Calculated properties

Within HSE06@PBE, an isolated sheet of rhombohedral InSbSe3 [#160] (2 layers) (remark: doubtful) is found to have an ionization potential (IP) of 5.95 eV.

Within r2SCAN, the (001) rocksalt ScN surface (9.0 Å film) is found to have an ionization potential (IP) of 3.63 eV.

The (10-11) surface of C [R-3] (10.2 Å film, hydrogen-capped) was studied in HSE06@PBE, where its ionization potential (IP) equals 4.65 eV.

the (11-20) ferroelectric LiTaO3 surface (7.7 Å film) was studied in PBE, where its ionization potential (IP) equals 7.08 eV.